LaRu2Ga2B [P4/mmm] was studied in r2SCAN, where its logarithmic mean energy of the phonons that couple in r2SCAN equals 18.4 meV and its product of λ and the phonons' mean square energy equals 89 meV². ThRh2Ge2 [P4/nmm] was studied in r2SCAN, where its logarithmic mean energy of the phonons that couple in r2SCAN equals 11.7 meV, its London penetration depth without defects in r2SCAN equals 71 nm, its coherence length without defects in r2SCAN equals 91 nm, its spread of the superconducting gap over the Fermi surface in r2SCAN equals 72 % and its product of λ and the phonons' mean square energy in r2SCAN equals 156 meV². Within r2SCAN, LiPb3 [Pm-3m] is found to have a logarithmic mean energy of the phonons that couple in r2SCAN of 6.0 meV, a London penetration depth without defects in r2SCAN of 39 nm, a coherence length without defects in r2SCAN of 85 nm, a spread of the superconducting gap over the Fermi surface in r2SCAN of 26 % and a product of λ and the phonons' mean square energy in r2SCAN of 86 meV². Within r2SCAN, Th2Tl [I4/mcm] is found to have a logarithmic mean energy of the phonons that couple in r2SCAN of 7.1 meV, a London penetration depth without defects in r2SCAN of 70 nm, a coherence length without defects in r2SCAN of 1416 nm and a product of λ and the phonons' mean square energy of 29 meV².